First-principles data

When a film of Y<sub>2</sub>SiO<sub>5</sub>(11-1) [C2/c] on SrS<sub>2</sub>(100) [I4/mcm] is calculated with r²SCAN+rVV10 with HSE06 band edges, the valence-band edge of Y<sub>2</sub>SiO<sub>5</sub> above that of SrS<sub>2</sub> is -3.06 eV and the conduction-band edge of Y<sub>2</sub>SiO<sub>5</sub> above that of SrS<sub>2</sub> is 1.13 eV.